PBEsol+D3(BJ) gives Cs2NaLiSe2 [P-4m2] a mean atomic volume of 28.7 Å^3/atom. HSE06 gives In2Al2P3As [Cmm2] a mean atomic volume of 23.5 Å^3/atom.